Simulation summary

Q: What does PBE0-D3(BJ)//ωB97X-D3(BJ) give for the vapor-phase conversion of Ti(CH3)2F2 and Al(CH3)3 into Ti(CH3)3F and Al(CH3)2F by exchange of ligands (remark: not checked against measurements)?
A: The reaction enthalpy at 298 K is 23.9 kJ/mol.

Q: What does transition-state theory on RPBE//r2SCAN+rVV10 give for the etch step (*Ge)2(*GeH)Si(OH) + HF(g) + HF(g) → (*Ge)2(*GeH)SiF + HF(g) + H2O(g) (HF replacing OH, with a second HF as the proton's relay) on (100)-oriented Si0.5Ge0.5 with every surface dimer passivated as Si–OH and Ge–H, on alternate sides of the dimer row (fourfold-coordinated Si, initially 1.66 Å from O and 2.39/2.39/2.46 Å from its Ge neighbors, 1.66 Å bond dissociates, 1.22 nm² simulation cell) (remark: r2SCAN+rVV10 missed its lab check on barriers; one random arrangement of the alloy)?
A: The log10 of the rate constant of crossing the barrier in s⁻¹ (from the adsorbed state, 25 °C) is -3.5, the log10 of the rate constant of crossing the barrier in s⁻¹ (from the adsorbed state, 250 °C) is 3.2 and the log10 of the rate constant of crossing the barrier in s⁻¹ (from the adsorbed state, 600 °C) is 6.6.

Q: What does HSE06-D3(BJ)//r2SCAN+rVV10 give for the reaction O-Fe(iPr-amd)* + NH3 → O-Fe(NH2)* + HiPr-amd (co-reactant's ligand exchange; following O-H* + Fe(iPr-amd)2 → O-Fe(iPr-amd)* + HiPr-amd; the grafted Fe is bonded to one O and one OH of the surface; iPr-amd = N,N'-diisopropylacetamidinato) on low-cristobalite SiO2(101) with 4.9 single silanol groups per square nanometre (lateral cell area of 1.63 nm²) (remark: r2SCAN+rVV10 missed its lab check on barriers)?
A: The activation barrier (from the adsorbed state) is 0.86 eV, the transition-state energy (relative to the separated reactants) is -0.06 eV, the reverse barrier (from the adsorbed products) is 0.21 eV and the overall barrier (largest rise from any state to a later one, desorption included) is 2.11 eV.

Q: What does transition-state theory on rev-vdW-DF2//r2SCAN+rVV10 give for the etch step (*N)2(*NH)Ge(NH2) + HCl(g) → (*N)2(*NH)GeCl + NH3(g) (HCl replacing NH2; Ge in place of the reacting Si atom) on β-Si3N4(0001) with 6.0 NH2 and 6.0 NH per nm² (1.50 nm² cell) (remark: r2SCAN+rVV10 missed its lab check on barriers; a higher saddle may lie on the way; the saddle covers only a later part of the step)?
A: The log10 of the rate of crossing the barrier in s⁻¹ (from the gas at 1 Torr, per free site, 250 °C) is -0.6 and the log10 of the rate of crossing the barrier in s⁻¹ (from the gas at 1 Torr, per free site, 600 °C) is 0.7.

Q: What does r²SCAN give for a H interstitial defect next to a Nb substitutional on W (H_i–Nb_W) in 2H-S2W (2H polytype, at the measured lattice, charge 0, atom: S with 2 W at 2.41 Å and 1 Nb at 2.43 Å, 2.4 Å from the defect)?
A: The Bader charge of S (ground state) is -0.72 e and the change in the Bader charge of S (from the perfect crystal) is -0.04 e.

Q: What does r²SCAN give for a H interstitial defect next to an O substitutional on As (H_i–O_As) in zinc-blende AlAs (charge +2, Cs symmetry, local vibrational mode: the 7th highest of 7, in a phonon gap) (remark: its lab check passed, but had no case like this)?
A: The harmonic wavenumber is 238 cm-1 and the harmonic wavenumber (¹⁸O in place of ¹⁶O at the defect's O) is 236 cm-1.

Task: estimate the DD-PBE0 on HSE06 geometries result for a Fe substitutional on Y (FeY) in cubic O3Y2 (charge +1, spin 2, on the Y site with 6 O at a mean 2.28 Å, about Ci symmetry, nucleus: Y with 6 O at 2.22 to 2.39 Å, 3.43 Å from the atom with the most spin, mean of 2 alike).
Answer: net spin on the atom (in its Voronoi cell) 0.004 electrons

Task: estimate the r2SCAN+rVV10//rev-vdW-DF2 result for the reaction Al(C2H5)* + H* → Al* + C2H6* on Al-terminated Ni2Al3(10-11) (remark: the same calculation in rev-vdW-DF2 missed its lab check).
Answer: activation barrier from the separately adsorbed reactants 1.78 eV